First-principles data

amorphous In-Ga-Zn oxide (In:Ga:Zn = 1:3:2), O atom (bonded to 2 Ga and 1 Zn; 3.22 Å from the defect) at an O vacancy (charge +2; the missing O was bonded to 1 In and 2 Ga; nearest metals Ga at 2.3 Å, In at 2.3 Å, Ga at 2.8 Å, Ga at 3.2 Å and Ga at 3.2 Å) by HSE06 on r2SCAN geometries (remark: such values missed their lab check; a learned potential made the glass; the sign means little, as η is near 1) => ¹⁷O QCC (C_Q) 4.13 MHz
amorphous InGaZnO4 of low density (5.24 g/cm³), O atom (bonded to 2 In and 1 Ga; 3.00 Å from the defect) at interstitial H (charge -1; as H on metal; nearest metals Zn at 1.6 Å, Zn at 2.6 Å, Ga at 2.7 Å, Zn at 3.1 Å and In at 3.1 Å) by r2SCAN (remark: such values missed their lab check; a learned potential made the glass; usually not the lowest form at this charge) => ¹⁷O QCC (C_Q) 5.50 MHz, quadrupolar asymmetry parameter ηQ 0.41
a-GaZnO (Ga:Zn = 5:1), O atom (bonded to 2 Ga and 1 Zn at 1.84 to 2.10 Å), defect-free, quenched sample 2 by r2SCAN (remark: such values missed their lab check; a learned potential made the glass) => ¹⁷O QCC (C_Q) 5.14 MHz, quadrupolar asymmetry parameter ηQ 0.46
a-InZnO (In:Zn = 1:3), O atom (bonded to 1 In and 3 Zn at 1.99 to 2.07 Å), defect-free, quenched sample 1 by r2SCAN with semicore states (remark: such values missed their lab check; a learned potential made the glass) => ¹⁷O QCC (C_Q) -2.83 MHz
a-InGaO (In:Ga = 3:1), O atom (bonded to 4 In; 3.74 Å from the defect) at interstitial H (charge -1; as H on metal; nearest metals Ga at 1.7 Å, In at 1.7 Å, Ga at 2.6 Å, In at 2.9 Å and In at 3.4 Å) by HSE06 on r2SCAN geometries (remark: such values missed their lab check; a learned potential made the glass; usually not the lowest form at this charge; includes a lasting rearrangement of the glass; the sign means little, as η is near 1) => ¹⁷O QCC (C_Q) -1.62 MHz
amorphous oxide with a metal composition of In:Ga:Zn = 1:2:1, O atom (bonded to 2 Ga and 1 Zn at 1.83 to 1.95 Å), defect-free, quenched sample 2 by r2SCAN (remark: such values missed their lab check; a learned potential made the glass) => ¹⁷O QCC (C_Q) 3.88 MHz, quadrupolar asymmetry parameter ηQ 0.49
a-InGaO (In:Ga = 1:5), O atom (bonded to 1 In and 2 Ga; 2.48 Å from the defect) at interstitial H (charge -1; as H on metal; nearest metals Ga at 1.7 Å, In at 2.3 Å, Ga at 2.5 Å, In at 2.8 Å and In at 3.1 Å) by HSE06 on r2SCAN geometries (remark: such values missed their lab check; a learned potential made the glass; usually not the lowest form at this charge) => ¹⁷O QCC (C_Q) 5.48 MHz
amorphous oxide with a metal composition of In:Ga:Zn = 5:1:3, O atom (bonded to 1 In, 1 Ga and 1 Zn; to 1 In, 1 Ga and 2 Zn without the defect; 2.99 Å from the defect) at interstitial H (charge -1; as a hydroxyl; nearest metals Zn at 2.4 Å, Zn at 2.5 Å, In at 2.5 Å, In at 2.9 Å and In at 3.3 Å) by r2SCAN (remark: such values missed their lab check; a learned potential made the glass; it may ionize in a larger cell; metals trap two of the electrons, and in HSE06 such forms are almost never as stable as charge +1; includes a lasting rearrangement of the glass) => ¹⁷O QCC (C_Q) 5.92 MHz, quadrupolar asymmetry parameter ηQ 0.37
amorphous oxide with a metal composition of In:Ga:Zn = 3:1:1, O atom (bonded to 3 In and 1 Zn; 2.85 Å from the defect) at interstitial H (charge -1; as H on metal; nearest metals Ga at 1.7 Å, In at 1.8 Å, Zn at 2.7 Å, In at 3.2 Å and In at 3.3 Å) by r2SCAN (remark: such values missed their lab check; a learned potential made the glass; usually not the lowest form at this charge) => ¹⁷O QCC (C_Q) -1.55 MHz, quadrupolar asymmetry parameter ηQ 0.54
amorphous oxide with a metal composition of In:Ga:Zn = 2:1:2, O atom (bonded to 1 In and 3 Ga; 2.80 Å from the defect) at an O vacancy holding one H (charge -1; as H on metal; the missing O was bonded to 1 In, 1 Ga and 1 Zn; nearest metals Ga at 1.9 Å, Zn at 1.9 Å, In at 2.2 Å, In at 3.5 Å and Ga at 3.5 Å) by LAK on r2SCAN geometries (remark: such values missed their lab check; a learned potential made the glass; it may ionize in a larger cell; metals trap two of the electrons, and in HSE06 such forms are almost never as stable as charge +1) => ¹⁷O QCC (C_Q) 1.69 MHz
amorphous Ga-Zn oxide (Ga:Zn = 2:1), O atom (bonded to 1 Ga and 2 Zn; 3.50 Å from the defect) at interstitial H (charge +1; as a hydroxyl; nearest metals Zn at 2.3 Å, Ga at 2.4 Å, Zn at 2.6 Å, Zn at 2.8 Å and Ga at 3.1 Å) by LAK on r2SCAN geometries (remark: such values missed their lab check; a learned potential made the glass; the sign means little, as η is near 1) => ¹⁷O QCC (C_Q) -3.38 MHz
amorphous Ga-Zn oxide (Ga:Zn = 1:1), O atom (bonded to 1 Ga and 3 Zn; 3.84 Å from the defect) at an O vacancy (charge 0; the missing O was bonded to 1 Ga and 3 Zn; nearest metals Ga at 1.6 Å, Zn at 1.8 Å, Zn at 2.5 Å, Zn at 2.7 Å and Ga at 3.6 Å) by HSE06 on r2SCAN geometries (remark: such values missed their lab check; a learned potential made the glass) => ¹⁷O QCC (C_Q) 4.26 MHz
amorphous In2O3, O atom (bonded to 4 In; 3.65 Å from the defect) (the higher in coupling of 2 such) at an O vacancy (charge +2; the missing O was bonded to 3 In; nearest metals In at 2.2 Å, In at 2.6 Å, In at 2.7 Å, In at 3.4 Å and In at 3.7 Å) by HSE06 on r2SCAN geometries (remark: such values missed their lab check; a learned potential made the glass; includes a lasting rearrangement of the glass) => ¹⁷O QCC (C_Q) -2.53 MHz
amorphous oxide with a metal composition of In:Ga:Zn = 10:1:1, O atom (bonded to 2 In and 1 Ga; 2.82 Å from the defect) at an O vacancy holding two H (charge +2; as one H on metal and a hydroxyl; the missing O was bonded to 3 In; nearest metals In at 1.8 Å, In at 2.3 Å, In at 2.3 Å, In at 3.2 Å and In at 3.6 Å) by HSE06 on r2SCAN geometries (remark: such values missed their lab check; a learned potential made the glass) => ¹⁷O QCC (C_Q) 3.48 MHz
amorphous oxide with a metal composition of In:Ga:Zn = 2:1:3, O atom (bonded to 1 In, 1 Ga and 2 Zn at 1.88 to 2.21 Å), defect-free, quenched sample 1 by r2SCAN with semicore states (remark: such values missed their lab check; a learned potential made the glass) => ¹⁷O QCC (C_Q) 2.57 MHz
amorphous oxide with a metal composition of In:Ga:Zn = 1:1:2, O atom (bonded to 2 In and 1 Zn; 3.36 Å from the defect) at interstitial H (charge -1; as a hydroxyl; nearest metals Ga at 2.3 Å, Zn at 2.4 Å, Zn at 2.5 Å, Ga at 2.6 Å and In at 2.8 Å) by LAK on r2SCAN geometries (remark: such values missed their lab check; a learned potential made the glass; metals trap two of the electrons, and in HSE06 such forms are almost never as stable as charge +1; includes a lasting rearrangement of the glass) => ¹⁷O QCC (C_Q) 3.71 MHz
amorphous oxide with a metal composition of In:Ga:Zn = 2:3:1, O atom (bonded to 1 In, 1 Ga and 2 Zn; 2.89 Å from the defect) at interstitial H (charge -1; as H on metal; nearest metals Zn at 1.6 Å, Ga at 1.9 Å, Zn at 2.3 Å, Ga at 2.8 Å and Ga at 3.0 Å) by HSE06 on r2SCAN geometries (remark: such values missed their lab check; a learned potential made the glass; usually not the lowest form at this charge) => ¹⁷O QCC (C_Q) 3.14 MHz
amorphous oxide with a metal composition of In:Ga:Zn = 2:1:1, O atom (bonded to 2 In and 2 Zn at 1.97 to 2.32 Å), defect-free, quenched sample 3 by r2SCAN (remark: such values missed their lab check; a learned potential made the glass) => ¹⁷O QCC (C_Q) 1.24 MHz, quadrupolar asymmetry parameter ηQ 0.12
amorphous In-Ga oxide (In:Ga = 1:1), O atom (bonded to 4 In at 2.15 to 2.23 Å), defect-free, quenched sample 3 by HSE06 on r2SCAN geometries (remark: such values missed their lab check; a learned potential made the glass) => ¹⁷O QCC (C_Q) -2.46 MHz
a-InZnO (In:Zn = 1:5), O atom (bonded to 2 In and 2 Zn; 3.46 Å from the defect) at an O vacancy (charge 0; the missing O was bonded to 4 Zn; nearest metals Zn at 1.7 Å, Zn at 1.9 Å, Zn at 2.1 Å, Zn at 2.8 Å and Zn at 2.9 Å) by HSE06 on r2SCAN geometries (remark: such values missed their lab check; a learned potential made the glass; it may ionize in a larger cell) => ¹⁷O QCC (C_Q) 1.91 MHz
a-InZnO (In:Zn = 1:1), O atom (bonded to 2 In and 2 Zn; 2.56 Å from the defect) at an O vacancy holding two H (charge +2; as one H on metal and a hydroxyl; the missing O was bonded to 4 In; nearest metals In at 1.9 Å, In at 2.2 Å, In at 2.3 Å, In at 2.3 Å and Zn at 3.5 Å) by LAK on r2SCAN geometries (remark: such values missed their lab check; a learned potential made the glass) => ¹⁷O QCC (C_Q) -2.05 MHz
amorphous In-Ga oxide (In:Ga = 1:2), O atom (bonded to 2 In and 1 Ga; 3.98 Å from the defect) at interstitial H (charge +1; as a hydroxyl; nearest metals Ga at 2.4 Å, In at 2.5 Å, Ga at 2.6 Å, In at 2.7 Å and Ga at 2.8 Å) by LAK on r2SCAN geometries (remark: such values missed their lab check; a learned potential made the glass) => ¹⁷O QCC (C_Q) 5.09 MHz
amorphous oxide with a metal composition of In:Ga:Zn = 5:1:6, O atom (bonded to 1 In and 3 Zn; 2.98 Å from the defect) at an O vacancy holding one H (charge +1; as H on metal; the missing O was bonded to 2 In and 2 Zn; nearest metals Zn at 2.2 Å, In at 2.2 Å, Zn at 2.6 Å, Zn at 2.6 Å and In at 2.7 Å) by HSE06 on r2SCAN geometries (remark: such values missed their lab check; a learned potential made the glass) => ¹⁷O QCC (C_Q) -1.55 MHz
amorphous oxide with a metal composition of In:Ga:Zn = 4:2:3, O atom (bonded to 2 In and 1 Ga; 3.67 Å from the defect) at interstitial H (charge +1; as a hydroxyl; nearest metals Zn at 2.4 Å, Zn at 2.5 Å, Ga at 2.6 Å, In at 2.7 Å and In at 2.8 Å) by HSE06 on r2SCAN geometries (remark: such values missed their lab check; a learned potential made the glass) => ¹⁷O QCC (C_Q) 5.27 MHz